Computed values

* LuAlO3 (LuAP) [R3c]: DFT-LDA (remark: doubtful) harmonic average of the effective mass of holes over crystal directions 1.727 m0
* Al2Cu [P-3m1], N_i (q = 0) center, periodic cell with 27 atoms: GGA-PBEsol density of states N(E) averaged over approximately E_F ± 0.4 eV 0.288 states/eV per atom